Simulation summary

According to r2SCAN+D3(BJ)-ATM, TiAu₂(101) (space group I4/mmm, #139) (15.8 Å film) has a calculated band gap of 0.00 eV.